Simulation summary

Crystal  System  Method  Remark  Frequency up to which the spectral thermal conductivity integrates to 50% of κ_lat [THz]  Cutoff phonon mean free path for 50% accumulation of κ_lat [nm]
zinc(II) oxide  H at an interstitial site (H_i), +1 charge state, 1 × 10²⁰ defects per cm³, at 300 K within the relaxation time approximation, excluding scattering by free carriers  PBEsol (partly with r²SCAN force constants) + T-matrix and Boltzmann transport  the same calculation in r2SCAN missed its lab check on dopants that give free carriers; the defect's scattering is probably a little low; rough, as an atom is too loosely held to be harmonic  2.3  57
β-carborundum  C vacancy, +2 charge state, 1 × 10²⁰ defects per cm³, at 300 K within the relaxation time approximation, excluding scattering by free carriers  HSE06 (partly with r²SCAN force constants) + T-matrix and Boltzmann transport  the same calculation in r2SCAN missed its lab check on dopants that give free carriers; the defect's scattering is probably a little low; may not be converged in the phonon mesh; from a small supercell, whose images affect the defect strongly; a lower structure may have been missed; this charge state may not be the stable one  2.1  2700
aluminium arsenide  Sb atom occupying an As lattice site (Sb_As), defect charge q = 0, n_def = 1 × 10^20 cm^-3, T = 300 K, RTA solution  HSE06 (partly with r²SCAN force constants) + T-matrix and Boltzmann transport  the same calculation in r2SCAN missed its lab check  1.9  270
gallium(III) antimonide  Ge atom occupying a Sb lattice site (Ge_Sb), -1 charge state, 1 × 10²⁰ defects per cm³, at 300 K within the relaxation time approximation, excluding scattering by free carriers  HSE06 (partly with r²SCAN force constants) + T-matrix and Boltzmann transport  the same calculation in r2SCAN missed its lab check on dopants that give free carriers; the defect's scattering is probably a little low  1.2  650